Calculated properties

optB88-vdW//r2SCAN+rVV10 predicts that the reaction O-[C3H9Si]* + InCp → O-In* + [C3H9Si]C5H5 (InCp = (cyclopentadienyl)indium) at a full inhibitor layer of (dimethylamino)trimethylsilane (bound by SiMe3(NMe2) + H* → SiC3H9* + C2H7N; 2.8 per nm²) on amorphous SiO2 with 4.1×10¹⁴ OH/cm² (surface cell area 1.45 nm²) (remark: not checked against measurements; one patch of a glass that a learned potential made; the slab has a lower form) has a transition-state energy relative to the separated reactants of 1.85 eV, an activation barrier relative to the adsorbed state of 2.43 eV, a ΔE, separated reactants → adsorbed products of 0.64 eV and a reaction energy from the separated reactants to the separated products of 1.30 eV. optB88-vdW//r2SCAN+rVV10 gives the reaction Ru(tmm)(CO)3 → C7H5O3Ru* + H* (by C-H scission; Ru(tmm)(CO)3 = tricarbonyl(trimethylenemethane)ruthenium) on bare W(110) (1.13 nm² cell) (remark: r2SCAN+rVV10 missed its lab check on barriers) a transition-state energy relative to the separated reactants of -4.58 eV. rev-vdW-DF2//r2SCAN+rVV10 predicts that the reaction O-[C3H9Si]* + MoO2Cl2 → O-MoOCl2(O[C3H9Si])* at a full inhibitor layer of (dimethylamino)trimethylsilane (bound by SiMe3(NMe2) + H* → SiC3H9* + C2H7N; 3.4 per nm²) on amorphous TiO2 with 4.1×10¹⁴ OH/cm² (surface cell area 1.46 nm²) (remark: not checked against measurements; one patch of a glass that a learned potential made) has a transition-state energy relative to the separated reactants of 0.90 eV, an activation barrier relative to the adsorbed state of 1.31 eV and a ΔE, separated reactants → adsorbed products of -0.40 eV. HSE06-D3(BJ)//r2SCAN+rVV10 predicts that the etch step (*N)2(*NH)GeF + HCl(g) → (*N)2GeClF···*NH2 (HCl adding across the Ge-N back bond (to *NH); Ge in place of the reacting Si atom) on (0001) face of beta-Si3N4 carrying 6.0 NH2 and 6.0 NH groups per square nanometer (cell area 1.50 nm²) (remark: r2SCAN+rVV10 missed its lab check on barriers; a higher saddle may lie on the way) has a transition-state energy relative to the separated reactants of 0.24 eV and an activation energy E_a of the reverse reaction from an intermediate of 0.99 eV. r2SCAN+rVV10 predicts that the reaction Si-C + HCl → Si-Cl + H-C of one molecule with one Si-C bond in hydrogenated amorphous silicon carbonitride (SiCN:H) with 39% H (modelled as Si36N22C28H54) (at one 1.89 Å bond picked for a low transition state and for a low product, with the attacked Si bonded to 1 H, 1 N and 2 C, and the leaving C to 1 H and 3 Si at angles of 90°, 110° and 146° to the bond) (remark: barely checked against measurements; the glass is a bond-switching model; probably about 0.2 eV too low, to judge by coupled cluster on molecules; the highest of 2 saddles) has a TS energy (relative to the isolated molecule and bare glass) of 0.38 eV and an E_act with respect to the molecule's most favorable state next to the bond of 0.83 eV. rev-vdW-DF2//r2SCAN+rVV10 gives the reaction O-H* + MoCp2H2 → O-MoH2(C5H5)* + CpH (MoCp2H2 = bis(cyclopentadienyl)dihydridomolybdenum) at a full inhibitor layer of acetylacetone (enol) (bound by Hacac + OH* → C5H7O2* + H2O; 3.6 per nm²) on amorphous Al2O3 with 7.2×10¹⁴ OH/cm² (surface cell area 1.11 nm²) (remark: not checked against measurements; from a constrained structure, not a true saddle; one patch of a glass that a learned potential made; the slab has a lower form) a transition-state energy relative to the separated reactants of 4.43 eV, an activation barrier relative to the adsorbed state of 5.00 eV and a ΔE_TS, inhibited minus uninhibited surface, each at its best site of 3.79 eV. optB88-vdW//r2SCAN+rVV10 predicts that the reaction Mo(cht)(CO)3 → Mo(cht)(CO)2* + CO* (Mo(cht)(CO)3 = tricarbonyl(cycloheptatriene)molybdenum) at a full inhibitor layer of 3-hexyne (bound by hexyne → C6H9* + ½ H2; 3.3 per nm²) on clean Mo(110) surface (surface cell area 1.54 nm²) (remark: not checked against measurements; a spectator ligand has slipped on or left its metal; an unconfirmed saddle) has a transition-state energy relative to the separated reactants of 1.59 eV, an activation barrier relative to the adsorbed state of 2.40 eV and a ΔE_TS, inhibited minus uninhibited surface, each at its best site of 6.24 eV. r2SCAN+rVV10 predicts that the reaction Ru(EtCp)(dmpd) → C14H19Ru* + H* (by C-H scission; Ru(EtCp)(dmpd) = (2,4-dimethylpentadienyl)(ethylcyclopentadienyl)ruthenium) at a full inhibitor layer of trimethoxy(propyl)silane (bound by Si(nPr)(OMe)3 → SiC6H15O3* + ½ H2; 1.9 per nm²), less one molecule per cell, on clean Ru(0001) surface (surface cell area 1.57 nm²) (remark: not checked against measurements) has a transition-state energy relative to the separated reactants of -1.03 eV, an activation barrier relative to the adsorbed state of 0.22 eV, a ΔE_TS, inhibited minus uninhibited surface, each at its best site of 0.62 eV and a ΔE, separated reactants → adsorbed products of -1.75 eV.